Calculated properties

Within r²SCAN, AgGaAl<sub>5</sub> (space group P4/mmm) is found to have an Ag 4d partial density of states at the Fermi level per eV per Ag atom of 0.069, a Ga 4s partial density of states at the Fermi level per eV per Ga atom of 0.13, a Ga 4p partial density of states at the Fermi level per eV per Ga atom of 0.25 and an Al 3p partial density of states at the Fermi level per eV per Al atom of 0.32.
Within r²SCAN, caesium superoxide (space group C2/m) is found to have a linear pressure coefficient of E<sub>g</sub> of -51.2 meV/GPa, a calculated band gap volume deformation potential of 1.02 eV, a calculated dE_g^dir/d ln V of 0.18 eV, a volume scaling exponent of the magnetic moment of 0.04 and a bulk modulus under hydrostatic loading of 20.0 GPa.
ordered Mg<sub>0.6</sub>Zn<sub>0.4</sub> (space group P4<sub>2</sub>/mnm) was studied in r²SCAN, where its ħω_p equals 5.90 eV, its rms band velocity at the Fermi level equals 8.88 ×10⁵ m/s, its ρλ equals 13.4 ×10⁻¹⁶ Ω m², its min. plasma freq. equals 5.89 eV, its maximum plasma frequency equals 5.92 eV and its ρλ product along the best axis equals 13.2 ×10⁻¹⁶ Ω m².
PdSbAs<sub>2</sub> (space group C2/m) was studied in r²SCAN, where its Bader partial charge averaged over Pd sites equals -0.30 e, its Bader partial charge averaged over Sb sites equals 0.47 e and its Bader partial charge averaged over As sites equals -0.09 e.
Within r²SCAN, alpha-V<sub>4</sub>As<sub>3</sub> (space group Cmcm) is found to have an E<sub>form</sub> of -0.61 eV per atom.
Within r²SCAN, Ca<sub>2</sub>Pd<sub>2</sub>AgIn<sub>5</sub> (space group P4/mbm) is found to have an interband imaginary permittivity ε″ at 0.5 eV of 102, an interband imaginary permittivity ε″ at 0.75 eV of 65, an interband imaginary permittivity ε″ at 1 eV of 37, an interband imaginary permittivity ε″ at 1.25 eV of 27, an interband imaginary permittivity ε″ at 1.5 eV of 20 and an interband imaginary permittivity ε″ at 2 eV of 14.
LaTeF (space group P4/nmm) was studied in r²SCAN, where its E<sub>form</sub> equals -3.02 eV per atom.
β-LaNi<sub>5</sub>H<sub>7</sub> was studied in r²SCAN, where its atomic volume equals 8.2 Å³/atom.
Y<sub>3</sub>Pd<sub>4</sub>Ge<sub>4</sub> (space group Immm) was studied in r²SCAN, where its ħω_p equals 2.98 eV, its rms band velocity at the Fermi level equals 3.36 ×10⁵ m/s, its ρλ equals 21.5 ×10⁻¹⁶ Ω m², its min. plasma freq. equals 2.65 eV, its maximum plasma frequency equals 3.44 eV and its ρλ product along the best axis equals 17.9 ×10⁻¹⁶ Ω m².
cesium iron(III) diphosphate (space group P2<sub>1</sub>/c) was studied in r²SCAN+U, where its C11 equals 97.9 GPa, its C12 equals 35.9 GPa, its C13 equals 39.3 GPa, its C22 equals 115 GPa, its C23 equals 35.6 GPa and its C33 equals 128 GPa.
hexagonal lanthanum trihydroxide (space group P6<sub>3</sub>/m) was studied in r²SCAN, where its modulus of rigidity equals 20.0 GPa, its elastic modulus equals 54.3 GPa, its Poisson's ratio ν equals 0.36, its mass density equals 4.42 g/cm^3, its bulk modulus under hydrostatic loading equals 61.5 GPa and its universal anisotropy factor A<sub>U</sub> equals 1.4. As measured, it has a density of 4453 kg/m³ (hexagonal).
Sr<sub>2</sub>Fe<sub>2</sub>F<sub>10</sub>·H<sub>2</sub>O (space group Cmce) was studied in r²SCAN+U shifted to the HSE06 gap, where its refractive index n<sub>a</sub> at 589 nm equals 1.56, its refractive index along the b axis at 589 nm equals 1.53 and its refractive index n<sub>c</sub> at 589 nm equals 1.53.